Task: estimate the HSE06 (relaxed in HSE06) result for an O vacancy in amorphous InGaZnO4 of low density (5.53 g/cm³) (remark: a learned potential made the glass; not checked against measurements).
Answer: standard deviation over samples of the long-range migration barrier from the deepest site (charge +2) 0.19 eV

Q: What does transition-state theory on r2SCAN+rVV10 give for the reaction Si-O + H2O → Si-OH + H-O of one molecule with one Si-O bond in organosilicate glass (SiCOH) with one methyl group to three Si (modelled as Si30C10O55H30) (at one 1.64 Å bond picked for a low transition state, with the attacked Si bonded to 3 O and 1 C, and the leaving O to 2 Si at an angle of 124° to the bond) (remark: not checked against measurements; the glass is a bond-switching model; may be several orders of magnitude too high; no tunnelling or back reaction)?
A: The log10 of the rate constant in s⁻¹ (once the molecule is beside the bond, 25 °C) is -5.3 and the log10 of the rate per bond in s⁻¹ (in equilibrium with the gas at 1 bar, 25 °C) is -5.4.

Q: What does r²SCAN give for interstitial F in Mo (Im-3m) (most stable site, F next to 4 Mo)?
A: The shortest F-Mo distance is 2.03 Å and the distance of F from the nearest ideal Mo site is 1.76 Å.

Task: estimate the r2SCAN+rVV10 result for the reaction HfCp(NMe2)3 → C11H22HfN3* + H* (by C-H scission; HfCp(NMe2)3 = (cyclopentadienyl)tris(dimethylamido)hafnium) at a full inhibitor layer of 1,3-dimethylimidazol-2-ylidene (bound by IMe → C5H7N2* + ½ H2; 3.4 per nm²) on bare Cu(111) surface (slab cell with a surface area of 1.48 nm²) (remark: not checked against measurements; a product has no bond to the surface, and might desorb; the inhibitors move aside, over an unknown barrier).
Answer: reaction energy (from the separated reactants to the adsorbed products) 0.43 eV

Task: estimate the HSE result for diffusion of the Ge(Ga)-V(Ga) complex in wurtzite gallium(III) nitride (P6₃mc) (path: the lowest for long-range travel within one plane, charge -2) (remark: a rival form or path lies close; not checked against measurements).
Answer: lowest principal value of the saddle's elastic dipole less the ground state's orientation average (positive if it expands the crystal) -13.9 eV, middle principal value of the saddle's elastic dipole less the ground state's orientation average (positive if it expands the crystal) -6.8 eV and highest principal value of the saddle's elastic dipole less the ground state's orientation average (positive if it expands the crystal) 4.4 eV

Task: estimate the HSE result for a V(O)-Zr(Si) pair in alpha-quartz silicon dioxide (P3₂21) (charge -1, spin 1/2, about C1 symmetry, nucleus: O with 2 Si at 1.59 to 1.68 Å, 3.81 Å from the atom with the most spin).
Answer: isotropic ¹⁷O hyperfine coupling a -16.2 MHz, axial ¹⁷O hyperfine coupling b (A∥ = a + 2b) -1.61 MHz, quadrupole coupling eQVzz/h of ¹⁷O -5.03 MHz, field-gradient asymmetry η 0.29, net spin on the atom (in its Voronoi cell) 0.015 electrons and net s spin on the atom (in its PAW sphere) 0.002 electrons

Task: estimate the r2SCAN+rVV10 result for a vacuum-separated HfO₂ (-101) slab containing 3 cation layers and constructed from the monoclinic structure (space group P21/c) (bare surfaces) (remark: not checked against measurements; the film left that phase as it relaxed, and what it became depends on the search).
Answer: mean bond length in cation layer 1 (counted from the surface, mean of both faces) 2.063 Å and mean bond length in cation layer 2 (counted from the surface, mean of both faces) 2.119 Å

Q: What does HSE06 on r2SCAN+rVV10 geometries give for a freestanding (100)-oriented antipolar Pbca ZrO₂ thin film with a thickness of 6 cation layers (orientation given for a 10.1 × 5.3 × 5.1 Å bulk cell, each surface carrying 4 adsorbed H₂O per 27 Å²) (remark: not checked against measurements)?
A: The energy relative to the bulk monoclinic (P21/c) phase and free H2O at 0 K is -124.1 meV per cation and the energy of the crystal that it was cut from relative to the bulk monoclinic (P21/c) phase is 55.1 meV per cation.

Task: estimate the PW6B95-D3(BJ)//ωB97X-D3(BJ) result for the gas-phase silylation AlH(CH3)2 + SiH4 → Al(SiH3)(CH3)2 + H2 (remark: not checked against measurements).
Answer: reaction enthalpy at 298 K 7.5 kJ/mol

Q: What does r2SCAN on r2SCAN+rVV10 geometries give for a freestanding Hf₀.₅Zr₀.₅O₂ membrane with (001) faces and 6 cation layers, derived from the polar oIII polymorph (Pca2_1) (HF coverage of 2 per 26 Å² on each side, polar axis along [001], Hf and Zr on alternating planes, faces identified by the as-cut polarization) (remark: not checked against measurements; the film left that phase as it relaxed, and what it became depends on the search; sensitive to the arrangement of H)?
A: The vacuum level at the polarization's positive face minus that at its negative face is 0.00 eV.

Task: estimate the ωB97M-V//ωB97X-D3(BJ) result for the gas-phase dissociation MoOCl(NMe2)⁺ → MoCl(NMe2) + O⁺ (remark: not checked against measurements).
Answer: dissociation energy at 0 K 12.74 eV

Task: estimate the GGA-PBEsol result for chlorine atoms randomly occupying nitrogen lattice sites in hafnium mononitride (HfN) (Fm-3m) (N-site fraction 24%, overall site fraction 12.0/100) (remark: the lattice partly rebuilt itself on relaxing; a cell changed shape, which a film might not allow; not fully relaxed).
Answer: shortest distance from Cl to the nearest Cl 2.67 Å, shortest distance from Cl to the nearest N 2.74 Å, shortest distance from Cl to the nearest Hf 2.36 Å, shortest distance from N to the nearest N 2.91 Å, shortest distance from N to the nearest Hf 2.04 Å and shortest distance from Hf to the nearest Hf 2.71 Å

Task: estimate the HISS result for an O vacancy with added H and F near the interface of amorphous Al2O3 on bixbyite In2O3(001) (0.1 Å deep in a-Al₂O₃, measured from interface 1) (remark: one site in one model; includes a wider rearrangement of the stack; not checked against measurements).
Answer: binding energy (positive if bound) relative to a free H atom and a free F atom (Fermi level at the CBM of bixbyite In2O3) 7.83 eV

Task: estimate the r2SCAN ΔSCF on r2SCAN+rVV10 geometries result for an O atom (bonded to C) of intact adsorbed CO on 1 ML H(fcc)/Ru(0001) (adsorbate coverage of 0.99 per nm²).
Answer: core-level O 1s binding energy (from the Fermi level, calibrated to one measured line) 532.40 eV

Task: estimate the B2GP-PLYP-D3(BJ)//ωB97X-D3(BJ) result for the gas-phase dissociative electron attachment e⁻ + SnCl3(NiPr2) → SnCl2(NiPr2) + Cl⁻ (remark: not checked against measurements).
Answer: thermochemical threshold energy at 0 K -0.25 eV

Q: What does r2SCAN with half a core hole give for an O atom (neighbours Ga at 1.82 Å (which has 4 O), In at 2.08 Å (5 O), In at 2.13 Å (5 O); 2.39 Å from the defect) at an O vacancy (charge +2; the missing O was bonded to 4 In; nearest metals In at 2.4 Å, In at 2.5 Å, In at 2.6 Å, In at 3.1 Å and In at 3.2 Å) in amorphous indium gallium oxide with an atomic In:Ga ratio of 3:1 (remark: such values missed their lab check; a learned potential made the glass; includes a lasting rearrangement of the glass)?
A: The shift of the onset of the O K-edge absorption (relative to the same atom without the defect) is -0.31 eV and the shift of the centroid of the O K-edge absorption (relative to the same atom without the defect) is -0.36 eV.

Task: estimate the RPBE on rescaled rev-vdW-DF2 geometries result for a single Cl-for-Ni substitution (site depth 4.4 Å) in Ni-terminated δ-Ni₂Si(100) (lattice parameters b < a < c) (remark: the same calculation in rev-vdW-DF2 missed its lab check on pure metals; the clean slab may be magnetic; metastable, as a structure with a displaced host atom lies lower).
Answer: substitution energy (Cl taken from gaseous HCl minus ½ H2, Ni returned to ferromagnetic solid Ni) 5.42 eV

Q: What does B2GP-PLYP-D3(BJ)//ωB97X-D3(BJ) give for the gas-phase ion-pair formation e⁻ + YCl2(NEtMe) → YCl(NEtMe)⁺ (rearranged) + Cl⁻ + e⁻ (remark: not checked against measurements)?
A: The thermochemical threshold energy at 0 K is 7.41 eV.

Q: What does ωB97M-V//ωB97X-D3(BJ) give for gaseous CH3CCH2 (remark: not checked against measurements)?
A: The adiabatic electron affinity is 0.65 eV.

Q: What does ωB97M-V/SMD//B3LYP-D4 give for the third transition state in the aqueous cleavage of the Si-N bond of SiF3-NHSiH3 (a cluster model of silicon nitride) by water (helped by ethylenediamine) (3 further explicit waters, etchant at 1 mol/L, associative path; at this point: H transfer)?
A: The Si-N Wiberg bond order (bond to the leaving group) is 0.58, the intrinsic atomic orbital charge on the central Si is 1.99 e and the intrinsic atomic orbital charge on the leaving N is -1.04 e.

Task: estimate the transition-state theory on RPBE//r2SCAN+rVV10 result for the reaction SiHCl3(g) → SiCl3* + H* (dissociative adsorption) at neighbouring atoms of two dimers in one row (bare Si and bare Si) on otherwise H-covered Si(001)-2×1 (2.36 nm² cell) (remark: r2SCAN+rVV10 missed its lab check on barriers).
Answer: log10 of the rate of crossing the barrier in s⁻¹ (from the gas at 1 Torr, per free site, 400 °C) -0.8, log10 of the rate of crossing the barrier in s⁻¹ (from the gas at 1 Torr, per free site, 600 °C) -0.1, log10 of the rate of crossing the barrier in s⁻¹ (from the gas at 1 Torr, per free site, 800 °C) 0.3 and log10 of the rate of crossing the barrier in s⁻¹ (from the gas at 1 Torr, per free site, 1000 °C) 0.7

Task: estimate the PBE0-D3(BJ)/SMD//B3LYP-D4 result for cleavage of the Si–O bond in Si(CH₃)₃-OH, a molecular model of low-k organosilicate glass, by aqueous HF + H₃O⁺ (3 extra explicit H2O, [preassociated etchant] = 1 M, direct route, no adduct) (remark: this method missed its lab check).
Answer: Gibbs energy barrier at 25 °C (largest rise from the reactants or any minimum reached first) 61.5 kJ/mol and log10 of the Eyring rate per bond in s⁻¹ (25 °C, 1 mol/L of preassociated etchant) 2.0

Q: What does r2SCAN+rVV10 give for a surface O atom (bonded to H and 2 Al; donating an H bond to O; 3.1 Å below the adsorbate-free surface's top heavy atom) beside intact adsorbed NH on amorphous Al2O3 with 7.2 OH per nm² (coverage 0.90 per nm²) (remark: one small patch, and a learned potential made the glass; the surface is metastable, as it has a lower form; at best metastable, as a reacted form is lower; a bond of the surface opens)?
A: The bond length O-H is 1.01 Å, the shortest bond length O-Al is 1.77 Å, the longest bond length O-Al is 1.80 Å and the hydrogen-bond length from H to its acceptor (donated to O) is 1.60 Å.

Task: estimate the HSE result for a N(C)-F(C) pair in 4H-silicon carbide (P6₃mc) (4H polytype, charge +1, spin 1/2, on the hexagonal site of C and the quasi-cubic site of C, about C1 symmetry, nucleus: Si with 3 C at 1.87 to 1.98 Å, 3.21 Å from the atom with the most spin) (remark: this charge is never the stable one).
Answer: net spin on the atom (in its Voronoi cell) 0.102 electrons, net s spin on the atom (in its PAW sphere) 0.013 electrons, net p spin on the atom (in its PAW sphere) 0.026 electrons and net d spin on the atom (in its PAW sphere) 0.009 electrons

Task: estimate the a collision-limit estimate on CCSD(T)//PBE0-D3(BJ) result for the gas-phase reaction ZrF4(NH2Me) → ZrF4 + MeNH2 (remark: not checked against measurements).
Answer: log10 of an upper bound on the high-pressure rate constant in s⁻¹ (200 °C) 5.5, log10 of an upper bound on the high-pressure rate constant in s⁻¹ (300 °C) 7.6 and log10 of an upper bound on the high-pressure rate constant in s⁻¹ (400 °C) 9.1

Task: estimate the r²SCAN result for an O atom (bonded to 3 In and 1 Zn; 3.09 Å from the defect) at an O vacancy (charge +2; the missing O was bonded to 3 In and 1 Zn; nearest metals In at 2.4 Å, In at 2.6 Å, Zn at 2.6 Å, In at 2.7 Å and In at 3.3 Å) in amorphous indium gallium zinc oxide with an atomic ratio of In:Ga:Zn = 4:1:1 (remark: not checked against measurements; a learned potential made the glass; without the cell's charged background, about 0.2 eV higher per unit of positive charge; with the core hole its sign may differ).
Answer: initial-state O 1s binding-energy shift (relative to its element's mean in the defect-free film) 0.32 eV and initial-state O 1s binding-energy shift (relative to the same atom without the defect) 0.49 eV

Task: estimate the r²SCAN result for N at the coincidence interface of Mo(110) with Ta-terminated WC-type TaN(0001) (one solute atom per 1.05 nm², matched at 15:14 surface cells, rotated by 0.4°, TaN strained by 1.4% and -0.7%) (remark: not checked against measurements; an idealized interface, with no sites tried inside the TaN; the host has moments that may be an artifact).
Answer: free-surface segregation energy from an interstitial site in bulk Mo (negative if bound) (solute on the TaN fracture surface) -3.53 eV

Task: estimate the CCSD(T)//ωB97X-D3(BJ) result for the formation of the RuO₂⁺/Br⁻ ion pair in electron collisions with free RuO₂Br molecules (remark: not checked against measurements; some of this molecule's thresholds have a large triples correction).
Answer: thermochemical threshold energy at 0 K 9.39 eV

Task: estimate the ωB97M-V//ωB97X-D3(BJ) result for the gas-phase dissociation Ni(MeCp)2⁻ → Ni(MeCp) + MeCp⁻ (remark: not checked against measurements).
Answer: dissociation energy at 0 K 2.40 eV

Task: estimate the r2SCAN+rVV10//rev-vdW-DF2 result for the reaction CO* → C* + O* on Mo/N-terminated β-Mo2N(001) (remark: the same calculation in rev-vdW-DF2 missed its lab check).
Answer: activation barrier from the adsorbed reactant 1.10 eV and energy of the transition state relative to the gas-phase reactant -1.06 eV

Q: What does r2SCAN on r2SCAN+rVV10 geometries give for the reaction B-O + H2 → B-H + H-O of one molecule with one B-O bond in BPSG dielectric containing three boron and two phosphorus atoms per 14 silicon atoms (represented by Si₂₈B₆P₄O₇₅) (one typical site, d(B–O) = 1.37 Å, ∠B–O–Si = 138°, attacked B coordination 3 O, leaving O coordination 1 B + 1 Si) (remark: the same calculation in r2SCAN+rVV10 missed its lab check on reaction energies; the glass is a bond-switching model)?
A: The reaction energy (from the free gas and the empty glass, negative if favourable) is 1.02 eV.

Task: estimate the one-shot HSE06 on r2SCAN+rVV10 orbitals and geometries result for a free-standing (100) film of 6 cation layers cut from brookite (Pbca) TiO2 (indexed on a 9.2 × 5.4 × 5.1 Å cell, with 3 HF taken up on each face per 28 Å² cell) (remark: not checked against measurements; some molecules are loosely bound and turn easily; sensitive to the arrangement of H).
Answer: change in ionisation energy from the bare film (from the bulk band edge, mean of both faces) -0.04 eV